formula	functional	remark	r(Ru···Cl) of the scissile bond in the transition structure [angstrom]	transition-state Cl–H distance for the bond being formed [angstrom]	ν‡ (magnitude of the imaginary frequency, fixed slab) [cm⁻¹]	q_ads(TS), net Bader charge [e]	E_ZPE(TS) − E_ZPE(IS) [eV]
surface reaction RuCl2(CO)3(ads) + H(ads) → RuCl(CO)3(ads) + HCl(ads) on Al/Ru-terminated RuAl(110)	rev-vdW-DF2	the barrier may be too low, as DFT didn't follow the whole path; the saddle is mainly another motion than the bond's breaking	4.15	1.34	287	-1.87	-0.03